r2SCAN gives the V_B–F complex in TaB2 (tantalum diboride) in P6/mmm, No. 191 (fluorine with 1 B in its first coordination shell) (remark: not checked against measurements; the real crystal is probably full of vacancies, unlike this ideal one) a binding energy E_b between the vacancy and the F interstitial (zero-point vibrations omitted, positive if binding is favourable) of 1.82 eV and an interstitial F–vacancy binding energy including zero-point energy (positive = attractive) of 1.83 eV.
RPBE on rescaled r2SCAN geometries gives the V_P–F complex in MoP (molybdenum phosphide) in P-6m2, No. 187 (F coordinated by 6 Mo and 1 P) (remark: not checked against measurements) a binding energy E_b between the vacancy and the F interstitial (zero-point vibrations omitted, positive if binding is favourable) of 2.86 eV and a vacancy trap binding energy for the fluorine interstitial (attraction positive, r2SCAN ZPVE included) of 2.90 eV.
r2SCAN+rVV10 on rescaled r2SCAN geometries gives the V_Ru–F complex in RuO2 (ruthenium dioxide) in P42/mnm, No. 136 (F environment: 2 Ru + 2 O, off-lattice host O) (remark: not checked against measurements; run without spin, though r2SCAN would give the crystal moments) a binding energy E_b between the vacancy and the F interstitial (zero-point vibrations omitted, positive if binding is favourable) of 2.10 eV and a vacancy trap binding energy for the fluorine interstitial (attraction positive, r2SCAN ZPVE included) of 2.11 eV.
RPBE on rescaled r2SCAN geometries predicts that the V_N–F complex in N2TaTi in I41/amd, No. 141 (F surrounded by 3 Ta, 3 Ti and 12 N) (remark: not checked against measurements; the real crystal is probably full of vacancies, unlike this ideal one) has a binding energy E_b between the vacancy and the F interstitial (zero-point vibrations omitted, positive if binding is favourable) of 3.71 eV and a vacancy trap binding energy for the fluorine interstitial (attraction positive, r2SCAN ZPVE included) of 3.75 eV.
RPBE on rescaled r2SCAN geometries predicts that the V_Ti–F complex in RuTi in Pm-3m, No. 221 (F adjacent to 1 Ru and 4 Ti, one Ru_Ti antisite formed by Ru vacating its own site) (remark: not checked against measurements) has a binding energy E_b between the vacancy and the F interstitial (zero-point vibrations omitted, positive if binding is favourable) of 2.17 eV and a vacancy trap binding energy for the fluorine interstitial (attraction positive, r2SCAN ZPVE included) of 2.17 eV.
RPBE on rescaled r2SCAN geometries gives fluorine trapped by the vanadium vacancy in VSi2 (vanadium disilicide) in P6222, No. 180 (fluorine with 3 Si in its first coordination shell) (remark: not checked against measurements) a binding energy E_b between the vacancy and the F interstitial (zero-point vibrations omitted, positive if binding is favourable) of 2.60 eV and a vacancy trap binding energy for the fluorine interstitial (attraction positive, r2SCAN ZPVE included) of 2.63 eV.
r2SCAN+rVV10 on rescaled r2SCAN geometries predicts that the V_W–F complex in WSi2 (tungsten disilicide) in I4/mmm, No. 139 (fluorine with 1 Si in its first coordination shell) (remark: not checked against measurements) has a binding energy E_b between the vacancy and the F interstitial (zero-point vibrations omitted, positive if binding is favourable) of 4.65 eV and a vacancy trap binding energy for the fluorine interstitial (attraction positive, r2SCAN ZPVE included) of 4.66 eV.